Computed values

* hexagonal Bi₂Ge₃O₉ (P6₃/m), Te-on-Ge substitution: the study of a defect in HSE06 (with r²SCAN's lattice and size correction) donor level below the CBM (HSE06) 3.19 eV, HSE06 trap depth of the deepest defect level, relative to the nearest band edge 1.44 eV
* rhombohedral CdInPS (R3m), B-on-Cd substitution: a hydrogen-like model (on r²SCAN+rVV10's band mass) (remark: a hydrogen-like estimate) donor level below the CBM (HSE06) 0.01 eV, HSE06 trap depth of the deepest defect level, relative to the nearest band edge 0.01 eV